elementary step CH4* → CH3* + H* on CH3-precovered Ru(0001) (6.9 CH3/nm²), 1.02 nm² cell / r2SCAN+rVV10//rev-vdW-DF2 (remark: not checked against measurements) / Δ_rE for separately adsorbed species: 0.12 eV